{"formula": "ordered SnS0.4Se0.6", "sg": "C2/m, monoclinic", "case": "with the lattice vectors of Pb5S2Se3", "xc": "DFT-PBEsol", "mean distance to the nearest neighbour [Å]": 2.972, "mean distance from the Sn site to its 6 nearest neighbours [Å]": 3.012}